Computed values

Formula & Symmetry & Case & Method & Remark & Result \\
\hline
HfPdPb & F-43m & - & PET-OMat-S (machine-learned potential) & - & volume per atom 22.4 Å^3/atom \\
Ti3Ir2NiAl3 & P-62m & +4.5% biaxial strain in the (0001) plane & HSE & - & computed band-gap energy 0.00 eV \\
Mg2Ge2PBi3 & C2 & +4.5% shear strain between [001] and [010] & r²SCAN & - & total energy per atom referenced to zero strain 3.734 meV atom⁻¹; shear stress σs 0.886 GPa \\
InAl3P3As & Pm & - & GW (G0W0 from HSE06) & - & computed minimum direct band gap 2.695 eV \\
Ti3VC2Sn2 & P3m1 & - & LDA & - & N(E) within ~0.2 eV of EF 0.607 states/eV per atom \\
BeCu2SnTe4 & I-4 & - & GGA-PBEsol & - & compression modulus 56 GPa \\
ε-indium monoselenide & P-6m2 & +1.5% uniaxial strain along [11-20] & r2SCAN+D3(BJ) & - & volume per atom 29.7 Å^3/atom \\
Ti2WNi & Fm-3m & +1% uniaxial strain along [001] & LDA & - & computed band-gap energy 0.00 eV \\
Cs2BiOF5 & I4mm & - & r2SCAN+D3(BJ)-ATM & - & static dielectric constant ε0 5.6 \\
Ge2Si & P-3m1 & +0.75% biaxial strain in the (0001) plane & PBEsol on HSE06 bands with spin–orbit coupling & doubtful & mean mobility of electrons over crystal directions at 300 K 709.2 cm²/Vs; average in-plane electron mobility at 300 K (strain plane) 776.1 cm²/Vs; μh (300 K, directional average) 1723 cm²/Vs; mean mobility of holes parallel to the strained plane at 300 K 1912 cm²/Vs; p-type carrier mobility at 300 K, perpendicular to the plane of applied strain 1344 cm²/Vs \\
Li2YAlSe2S2 & C2 & - & HSE & - & computed band-gap energy 3.76 eV \\
Li2AcBSe2S2 & Fmm2 & - & HSE & doubtful: it includes the strain energy of another functional's geometry & alloy formation enthalpy from the I-42m parent compounds Li2AcBS4 and Li2AcBSe4 2.310 meV atom⁻¹ \\